Calculated properties

At the HSE06 ΔSCF level, an O atom (bonded to 3 Al at 1.79 to 1.91 Å; 2.5 Å from the defect's centre; 2.8 Å into the amorphous Al2O3 from the interface) at an O vacancy (charge 0; 3.1 Å into the amorphous Al2O3 from the interface) in a stack of amorphous Al2O3 capped with amorphous HfO2 (remark: atoms' shifts narrowly missed their lab check; one small model of the interface) shows an EB(O 1s, with defect) − EB(O 1s, same atom without defect) of 0.08 eV.
At the LAK ΔSCF on r2SCAN geometries level, an O atom (neighbours Zn at 1.84 Å (which has 4 O), Zn at 1.84 Å (4 O), In at 2.11 Å (4 O); H at 2.26 Å; 2.26 Å from the defect) at an O vacancy with one H 4.1 Å away (charge -1; as H on metal; the missing O was bonded to 1 In and 3 Zn; the metals nearest to the vacant site are In at 1.4 Å, Zn at 1.8 Å, Zn at 2.1 Å, Zn at 2.7 Å and Zn at 3.3 Å) in amorphous In-Zn-O with In:Zn = 1:3 (remark: not checked against measurements; a learned potential made the glass; it may ionize in a larger cell; metals trap two of the electrons, and in HSE06 such forms are almost never as stable as charge +1; without the cell's charged background, about 0.2 eV higher per unit of positive charge) shows an O 1s XPS binding energy shift vs. the mean over O atoms in the defect-free film of -1.21 eV.
At the r2SCAN ΔSCF level, a Ti substitutional on Ga complexed with the O self-interstitial (Ti_Ga–O_i) in β-Ga2O3 [C2/m] (charge -1, on the Ga site with 6 O at 1.94 to 2.07 Å, atom: O with 1 Ti at 1.91 Å, 2 Ga at 1.93 Å and 4 O at 2.22 to 2.48 Å, part of the defect) (remark: such values missed their lab check) shows an O 1s core-level binding energy shift relative to the average over O sites in the perfect crystal of -2.04 eV, an O 1s BE shift due to initial-state effects, relative to the pristine bulk value averaged over O sites of -1.67 eV and a final-state relaxation contribution to the O 1s BE shift from the perfect-lattice O site average of -0.37 eV.
At the HSE06 ΔSCF on r2SCAN geometries level, a Sr substitutional on Hf complexed with a Ta substitutional on Hf (Sr_Hf–Ta_Hf) in HfZrO4 [Pc] (polar orthorhombic phase, Hf and Zr in alternate (001) planes, charge -1, atom: O with 1 Ta at 1.86 Å, 1 Zr at 2.19 Å and 1 Sr at 2.44 Å, 1.9 Å from the defect) (remark: such values missed their lab check) shows a ΔEB(O 1s) relative to the same site in the perfect lattice of 0.11 eV and an O 1s core-level binding energy shift relative to the average over O sites in the perfect crystal of -0.13 eV.
At the r2SCAN ΔSCF level, an O atom (bonded to 2 Hf at 2.10 to 2.29 Å and 3 Ti at 2.14 to 2.40 Å; 3.3 Å from the defect's centre; 1.5 Å outside the electrode's outer plane that the polarization points towards) at F on O's site (3.8 Å into the orthorhombic Hf0.5Zr0.5O2 from the electrode's outer plane that the polarization points towards) in a stack of orthorhombic Hf0.5Zr0.5O2 capacitor with TiN(111) electrodes and an excess of 5.6 oxygen atoms per nm² (remark: atoms' shifts narrowly missed their lab check; one small model of the interface; the oxide has a head-to-head domain wall; the shift's zero is unsure by a few tenths of an eV) shows an O 1s CLS referenced to the mean line 3 to 5.5 Å from the electrode in the orthorhombic Hf0.5Zr0.5O2 without the defect of 0.22 eV.
According to HSE06 ΔSCF, an O atom (bonded to 2 Si at 1.61 to 1.64 Å with an angle of 140°; 3.5 Å from the defect's centre; 0.8 Å into the amorphous SiO2 from the Si/SiO2 interface at the channel's lower face) at a Si dangling bond (backed by three Si) (charge 0; spin moment 1 μB; 0.7 Å into the Si from the Si/SiO2 interface at the channel's lower face) in a stack of Si(001)/SiO2/ZrO2 stack (remark: atoms' shifts narrowly missed their lab check; one small model of the interface; the mean of any spin-split line) has an O 1s core-level shift relative to the mean binding energy inside the defect-free amorphous SiO2 on the channel's upper face of -0.76 eV.
At the r2SCAN ΔSCF on r2SCAN+rVV10 geometries level, an O atom (bonded to C, and to Ti of the surface) of intact adsorbed COS on bare C54-phase TiSi2(001) (surface coverage 0.64 nm⁻²) (remark: not checked against measurements; the thin slab distorts; the surface is metastable, as it has a lower form; partly dissociated, with a bond stretched by over 18%) shows a ΔBE(O 1s) vs. O bonded to C in COS(g) (adsorbate-free surface work function Φ added) of -5.82 eV, an O 1s BE shift, initial-state part (adsorbate-free surface WF added, reference: O bonded to C in gas-phase COS) of -2.05 eV and an O 1s BE shift due to final-state effects, referenced to O bound to C in COS vapor (WF of the adsorbate-free surface added to the BE) of -3.77 eV.
At the PBEsol ΔSCF on HSE06 geometries level, an O atom (bonded to 2 Al at 1.75 to 1.76 Å and 1 Ga at 1.94 Å; 3.9 Å from the defect's centre; 1.2 Å into the amorphous Al2O3 from the interface) at an O vacancy with 2 N in place of 2 O beside it (charge +2; 0.8 Å into the amorphous InGaZnO4 from the interface) in a stack of amorphous InGaZnO4 capped with amorphous Al2O3 (remark: atoms' shifts narrowly missed their lab check; one small model of the interface; includes a wider rearrangement of the stack) shows an EB − ⟨EB⟩ for O 1s (average taken inside the amorphous Al2O3 without the defect) of 0.33 eV, an O 1s initial-state shift with respect to the average binding energy in the interior of the amorphous Al2O3 without the defect of 0.63 eV and a ΔBE(O 1s), final-state component, w.r.t. avg. BE inside defect-free a-Al2O3 of -0.30 eV.
According to RPBE ΔSCF on r2SCAN+rVV10 geometries, an O atom (bonded to H and P; donating an H bond to O; one of 2 alike) of intact adsorbed BuPO3H2 on Ru(0001)-(2×2) with 0.25 ML of O in hcp sites (surface coverage 0.57 nm⁻²) (remark: not checked against measurements) has a core-level O 1s binding-energy shift (relative to O bonded to H and P in gaseous BuPO3H2, after adding the adsorbate-free surface's work function) of -1.57 eV.
At the HSE06 ΔSCF on r2SCAN geometries level, an O atom (neighbours Ga at 1.86 Å (which has 4 O), Ga at 1.91 Å (4 O), In at 2.11 Å (5 O); 3.36 Å from the defect) at an O vacancy holding one H (charge +1; as H on metal; the missing O was bonded to 1 In and 2 Ga; nearest metals Ga at 1.8 Å, In at 1.9 Å, Ga at 2.8 Å, Ga at 3.3 Å and Ga at 3.4 Å) in a-InGaZnO (In:Ga:Zn = 2:3:1) (remark: not checked against measurements; a learned potential made the glass; without the cell's charged background, about 0.2 eV higher per unit of positive charge) shows an O 1s XPS binding energy shift vs. the mean over O atoms in the defect-free film of 0.26 eV.
According to PBEsol ΔSCF on r2SCAN geometries, a Ca substitutional on Al complexed with an Y substitutional on Al (Ca_Al–Y_Al) in α-Al2O3 (charge -1, atom: O with 2 Al at 1.79 to 1.90 Å, 1 Y at 2.04 Å and 1 Ca at 2.23 Å, 2.0 Å from the defect) (remark: such values missed their lab check) has a change in oxygen 1s binding energy from its perfect-crystal value of -1.39 eV.
According to RPBE ΔSCF on r2SCAN+rVV10 geometries, an O atom (in ClMoO2; bonded to Mo, and to Ni of the surface; one of 2 alike) of the adsorbed product of the step MoO2Cl2 → MoO2Cl* + Cl* on bare Ni(111) (coverage 1.20 per nm²) (remark: not checked against measurements; the product may have lower forms) has a ΔBE(O 1s) vs. O bonded to Mo in MoO2Cl2(g) (adsorbate-free surface work function Φ added) of -3.29 eV.